Simulation summary

transition-state theory on HSE06-D3(BJ)//r²SCAN+rVV10 run on amorphous SiO2 film surface with an areal OH density of 4.1/nm², HfCl4 adsorbed on a full inhibitor layer of 2,2,6,6-tetramethyl-3,5-heptanedione (enol) (bound by Hthd + OH* → C11H19O2* + H2O; 1.4 per nm²), in-plane cell area 1.45 nm² (remark: not checked against measurements; one patch of a glass that a learned potential made; the reference layer relaxed to a lower form; the slab has a lower form; with estimated vibrations) finished: Arrhenius activation energy of molecular desorption (250 °C) = 1.07 eV, log10 of the rate constant of molecular desorption in s⁻¹ (150 °C) = 5.5, log10 of the rate constant of molecular desorption in s⁻¹ (250 °C) = 7.9, log10 of the rate constant of molecular desorption in s⁻¹ (350 °C) = 9.6